First-principles data

[MACE-MPA-0 (machine-learned potential)] CaPt₃B in P6̄m2, hexagonal: incompressibility = 139 GPa
[DFT (PBEsol)] CaZrP₂ in R3̄m, rhombohedral: incompressibility = 87 GPa
[MACE-MPA-0 (machine-learned potential)] TiWCoCu in Pmmm, orthorhombic: incompressibility = 189 GPa
[DFT (PBEsol)] Pd₅In in P6̄m2, hexagonal: incompressibility = 168 GPa
[DFT (PBEsol)] AlIn₂B₂As₅ in Cm, monoclinic: incompressibility = 80 GPa
[GAM] H₄SnNI₃ in R3, rhombohedral: incompressibility = 9 GPa
[PET-MAD-S 1.6 (machine-learned potential)] Zr₅Cd in P4/mmm, tetragonal: incompressibility = 75 GPa
[PET-OMAD-S (machine-learned potential)] Cu3Ag3Al2 in P-62m: incompressibility = 117 GPa
[DFT (PBEsol)] ZnAlBSe₄ in I4̄, tetragonal: incompressibility = 54 GPa
[DFT (PBEsol)] Hf₄O₂AsTe in P6̄m2, hexagonal: incompressibility = 148 GPa
[rVV10] SnZnTe2 in P3m1: incompressibility = 25 GPa
[HSE06 hybrid DFT] Mn2SiSe4 in Cmmm: incompressibility = 55 GPa
[SG4] ordered IrGa₀.₅Al₀.₅ in P4/mmm, tetragonal: incompressibility = 251 GPa
[HSE03] NiCo₂Si₂ in P3m1, trigonal: incompressibility = 216 GPa
[DFT (PBEsol)] ZnPSe in Pmn21: incompressibility = 68 GPa
[DFT (PBEsol)] RbHgBiBr5Cl in P1: incompressibility = 10 GPa
[DFT (PBEsol)] Sc₂Rh₂Zn in Immm, orthorhombic: incompressibility = 134 GPa
[DFT (PBEsol)] AuPbAsO4 in P-1: incompressibility = 36 GPa
[DFT (PBEsol)] Rh₄Zn₃Al in I4/mmm, tetragonal: incompressibility = 205 GPa
[PET-OMat-S (machine-learned potential)] Sc₃BiSbTe in C2/c, monoclinic: incompressibility = 59 GPa
[BEEF-vdW] LiSr₂AgP₂ in P6̄m2, hexagonal: incompressibility = 48 GPa
[DFT (PBEsol)] chalcopyrite magnesium silicon arsenide: incompressibility = 63 GPa
[PET-OMAD-S (machine-learned potential)] TiZnIr₂ in P4/mmm, tetragonal: incompressibility = 230 GPa
[DFT (PBEsol)] Ti₂RuAl in Immm, orthorhombic: incompressibility = 158 GPa
[PET-OMat-S (machine-learned potential)] ScRhNiCd in F4̄3m, cubic: incompressibility = 125 GPa
[MACE-MPA-0 (machine-learned potential)] AgBSiO₄ in I4̄, tetragonal: incompressibility = 120 GPa
[DFT (PBEsol)] zinc-blende Si₀.₅Ge₀.₅, at 3 GPa: incompressibility = 94 GPa
[PET-OMat-S (machine-learned potential)] Sc₂GeTe in R3̄m, rhombohedral: incompressibility = 63 GPa
[PET-OMAD-S (machine-learned potential)] In₃Al₃P₅As in P3m1, trigonal: incompressibility = 71 GPa
[DFT (PBEsol)] Hf₂Nb₂CN₃ in Pmm2, orthorhombic: incompressibility = 297 GPa
[MACE-MPA-0 (machine-learned potential)] PtNiCuAl3 in Amm2: incompressibility = 145 GPa
[PET-OMAD-S (machine-learned potential)] Ta₄V₃ in P6/mmm, hexagonal: incompressibility = 178 GPa